DFT results

## cubic Cu (copper) (space group Fm-3m), H_i–P_Cu defect pair, 108-atom host supercell
PBEsol on rescaled r2SCAN geometries results
remark: not checked against measurements
binding energy (of the most stable configuration found, positive if they attract): -0.018 eV

## single K atom on freestanding 1H-MoS2 monolayer with an S divacancy formed by removing the top and bottom S atoms of one column
HSE06+rVV10 on r2SCAN+rVV10 geometries results
remark: the same calculation in r2SCAN+rVV10 missed its lab check
binding energy (at its deepest site, against the free atom, positive if bound): 3.03 eV
energy relative to the free atom (at the transition state for passing through): 4.21 eV
energy relative to an adatom on the pristine sheet (at its deepest site): -1.11 eV
energy relative to an adatom on the pristine sheet (at the transition state for passing through): 6.12 eV

## Rh single atom + V_Se(top) + V_Se(bottom), nearest pair, in free-standing 1T-PtSe2 monolayer
rev-vdW-DF2 on r2SCAN+rVV10 geometries results
remark: the same calculation in r2SCAN+rVV10 missed its lab check; a lower state that displaces an atom of the sheet isn't counted
binding energy (at its deepest site, against the free atom, positive if bound): 5.07 eV
energy relative to an adatom on the pristine sheet (at its deepest site): -1.73 eV

## one Mg atom on free-standing graphene with a trivacancy
HSE06+rVV10 on r2SCAN+rVV10 geometries results
remark: the same calculation in r2SCAN+rVV10 missed its lab check
binding energy (at its deepest site, against the free atom, positive if bound): 3.13 eV
energy relative to the free atom (at the transition state for passing through): -2.75 eV
energy relative to an adatom on the pristine sheet (at its deepest site): -2.96 eV
energy relative to an adatom on the pristine sheet (at the transition state for passing through): -2.57 eV